First-principles data

MACE-MPA-0+D3(BJ) (machine-learned potential) run on H2HgNCl (Pmma), +0.5% strain applied along the [010] axis finished: mean atomic volume = 15.7 A^3/atom